DFT results

r2SCAN gives Cu-site Fe in cuprite cuprous oxide a Q$_{Bader}$(Fe), q = +1 of 1.01 e and a Q$_{Bader}$(Fe), q = 0 of 0.79 e. r2SCAN predicts that Fe at an interstitial site in alpha-silicon nitride has a Q$_{Bader}$(Fe), q = +2 of 1.30 e, a Q$_{Bader}$(Fe), q = +1 of 0.80 e, a Q$_{Bader}$(Fe), q = 0 of 0.31 e, a Q$_{Bader}$(Fe), q = -2 of -0.80 e, a Q$_{Bader}$(Fe), q = -3 of -0.61 e and a Q$_{Bader}$(Fe), q = -4 of -0.95 e. r2SCAN gives Mg-site Fe in B1 magnesium oxide (remark: this charge state isn't settled) a Q$_{Bader}$(Fe), q = +2 of 1.90 e. HSE06 predicts that interstitial Fe inside the layer in free-standing monolayer 2H-MoTe2 (remark: such sites, shapes and spins missed their lab check) has a net Bader charge of Fe in the -2 charge state of 0.50 e.